Computed values

[r2SCAN with HSE06 band edges] gamma-Ge₃N₄ [Fd3̄m, no. 227], point defect Geᵢ (remark: further charges may be stable): transition level (0/2+) below E_c = 0.63 eV
[r2SCAN+rVV10] ordered Mg₀.₇₅Hg₀.₂₅Se [Pmn2₁, no. 31]: root-mean-square displacement of magnesium atoms along a at 298 K = 0.130 Å, rms displacement u_rms of Mg along [010] at T = 298 K = 0.130 Å, root mean square atomic displacement (Mg, ∥ c, 298 K) = 0.133 Å, root-mean-square displacement of mercury atoms along a at 298 K = 0.163 Å, rms displacement u_rms of Hg along [010] at T = 298 K = 0.165 Å, root mean square atomic displacement (Hg, ∥ c, 298 K) = 0.163 Å
[r2SCAN+U] K₂CuNiF₆ [P4/mbm, no. 127]: magnetic moment = 0.00 μ_B/atom
[r2SCAN+rVV10 and r2SCAN] CuC₃NH₄I [P1̄, no. 2]: polaron effective mass m*_p (electron) = 7.8 m₀
[r2SCAN with HSE06 band edges] In₆TeO₁₂ [R3̄, no. 148], point defect C_O, site 18f at 0.03 0.18 0.88, in the growth that favours it most (remark: further charges may be stable): defect formation energy ΔH_D,q (q = +3, E_F = E_V) = -3.00 eV, defect formation energy ΔH_D,q (q = +2, E_F = E_V) = -0.26 eV, defect formation energy ΔH_D,q (q = +1, E_F = E_V) = 2.56 eV
[r2SCAN with HSE06 band edges] B1 MgO, point defect Ti_Mg, in the growth that favours it most: formation energy with the Fermi level at midgap = -0.37 eV
[r2SCAN+U] Sm2Co(SO4)2(TeO3)2 [P-1], at 300 K: phonon thermal conductivity (κ_ph) = 2.3 W/m-K, lattice thermal conductivity without isotope scattering = 2.3 W/m-K, phonon thermal conductivity κ_ph in grains of size 100 nm = 1.8 W/m-K, lattice thermal diffusivity (D_lat) = 1.1 mm²/s, anharmonic linewidth/frequency (heat-capacity-weighted, %) = 2.3
[r2SCAN+rVV10] rhombohedral Ni₃Se₂(101̄1)/tetragonal TaP(001) junction (remark: the work of separation and contact potential missed their lab checks): W_sep = 1.45 J/m², contact potential difference = 0.18 eV
[r2SCAN with spin–orbit coupling] Ni₅Pt₄Cu₄ [I4/m, no. 87]: orbital moment of Pt for c-axis magnetisation = 0.068 μB, orbital moment per Pt atom (M ∥ a) = 0.072 μB
[r2SCAN with HSE06 band edges] AgCuHgSiSe₄ [I4̄, no. 82], point defect Mn_Cu, in the growth that favours it most (remark: further charges may be stable): defect formation energy ΔH_D,q (q = +1, E_F = E_V) = -0.41 eV
[r2SCAN] CeIrSi [P2₁3, no. 198], 193Ir Mössbauer parameters: QS(Ir) = 5.67 mm/s, V_zz(Ir) = 36.8 ×10²¹ V/m², quadrupole asymmetry parameter for iridium = 0.00
[r2SCAN] IrVO5 [C2/c], 193Ir Mössbauer spectrum: QS(Ir) = 2.75 mm/s, V_zz(Ir) = 16.8 ×10²¹ V/m², quadrupole asymmetry parameter for iridium = 0.62
[r2SCAN] Ta₂Ir₂Au [P4/mbm, no. 127]: V_zz(Ir) = -5.99 ×10²¹ V/m², quadrupole asymmetry parameter for iridium = 0.07
[r2SCAN] cubic BAs, Be_B-C_As associate: double acceptor level (2-/-) above E_v = 0.34 eV
[r2SCAN with spin–orbit coupling] Ba₂CoO₄ [Cmcm, no. 63]: magnetocrystalline anisotropy constant = 0.13 MJ/m³, magnetocrystalline anisotropy energy = 0.11 meV per magnetic atom
[r2SCAN+rVV10] SrPtAuBi2 [P21/m]: V_zz(Au) = 4.78 ×10²¹ V/m², quadrupole asymmetry parameter for gold = 0.55, magnitude of C_Q(Au) = 63.3 MHz, highest-frequency Au NQR line = 33.2 MHz
[r2SCAN] CuMnWO₆ [P4₂nm, no. 102]: magnon bandwidth = 77 meV
[r2SCAN] Sr₃Sc₂IrO₉ [P3̄m1, no. 164]: V_zz(Ir) = 0.79 ×10²¹ V/m², quadrupole asymmetry parameter for iridium = 0.76
[r2SCAN+rVV10] Sr2AuPaS5 [Cmc21]: V_zz(Au) = 35.8 ×10²¹ V/m², quadrupole asymmetry parameter for gold = 0.59, magnitude of C_Q(Au) = 473 MHz, highest-frequency Au NQR line = 250 MHz
[r2SCAN] Gd3Ga5O12 [Ia-3d], at 600 K: wavenumber below which vibrational modes carry 50% of the heat current = 45 cm-1, wavenumber below which vibrational modes carry 90% of the heat current = 90 cm-1
[r2SCAN] La₄Os₆O₁₉ [I23, no. 197]: V_zz(Os) = 20.1 ×10²¹ V/m², quadrupole asymmetry parameter for osmium = 0.90
[r2SCAN] ScMo₆S₈ [P1, no. 1]: stiffness coefficient c46 = 0.5 GPa
[r2SCAN+rVV10 with HSE06 band edges] 1T-HfS₂ [P3̄m1, no. 164], point defect O_S, in the growth that favours it most: defect formation energy ΔH_D,q (q = 0, E_F = E_V) = 0.73 eV
[r2SCAN with spin–orbit coupling] LaAuSb [P6₃/mmc, no. 194], holes in the valence band (remark: The undoped crystal's own electrons and holes change the coefficient by 10 μV/K or more up to 10²⁰ per cm³ at 300 K, up to 10²⁰ at 600 K and up to 10²⁰ at 900 K, and the second set's often at heavier doping and lower temperature too. Those values, of which some even have their sign reversed, hang on the overlap, and on giving electrons and holes the same relaxation time. r2SCAN can close a real gap): thermoelectric power (TEP) at 300 K with doping of 1e+18 per cubic centimetre = 36 uV/K, thermoelectric power (TEP) at 300 K with doping of 1e+19 per cubic centimetre = 40 uV/K, thermoelectric power (TEP) at 300 K with doping of 1e+20 per cubic centimetre = 32 uV/K
[r2SCAN with spin–orbit coupling] V₅Cr₄Ni [P4/mmm, no. 123]: orbital moment of Ni for c-axis magnetisation = 0.018 μB, orbital moment per Ni atom (M ∥ a) = 0.016 μB
[r2SCAN with spin–orbit coupling] Fe₅Al [Cmmm, no. 65]: magnetocrystalline anisotropy constant = 0.66 MJ/m³, magnetocrystalline anisotropy energy = 0.059 meV per magnetic atom, magnetocrystalline anisotropy field μ₀H_A = 0.80 T, magnetic hardness parameter κ = 0.44, theoretical (BH)_max = 798 kJ/m³
[r2SCAN] CaLa₄Zn [P4/mmm, no. 123]: V_zz(Ca) = -0.74 ×10²¹ V/m², quadrupole asymmetry parameter for calcium = 0.73, magnitude of C_Q(Ca) = 0.726 MHz, highest-frequency Ca NQR line = 0.147 MHz, V_zz(Zn) = -1.55 ×10²¹ V/m², quadrupole asymmetry parameter for zinc = 0.36
[r2SCAN with spin–orbit coupling] Mn2Pd5Sn [Pbam]: orbital moment per Mn atom (M ∥ a) = 0.014 μB, orbital moment of Mn for c-axis magnetisation = 0.013 μB
[r2SCAN] BaAu₂Al₃ [Cmcm, no. 63]: V_zz(Au) = -6.19 ×10²¹ V/m², quadrupole asymmetry parameter for gold = 0.40
[r2SCAN with spin–orbit coupling] VCoRhZn [F-43m]: orbital moment of Rh for c-axis magnetisation = 0.012 μB
[r2SCAN+U with HSE06's shift] amorphous Si60La26Al14 oxide (remark: a learned potential made the glass): computed optical gap E_opt from Tauc extrapolation = 6.540 eV, n (λ = 633 nm) = 1.672
[r2SCAN with spin–orbit coupling] Nb₂PdSe₂S₄ [C2/m, no. 12] (remark: The undoped crystal's own electrons and holes change the coefficient by 10 μV/K or more up to 10²¹ per cm³ at 300 K, up to 10²¹ at 600 K and up to 10²¹ at 900 K, and the second set's often at heavier doping and lower temperature too. Those values, of which some even have their sign reversed, hang on the overlap, and on giving electrons and holes the same relaxation time. r2SCAN can close a real gap): thermoelectric power of the undoped crystal at 300 K = -6 uV/K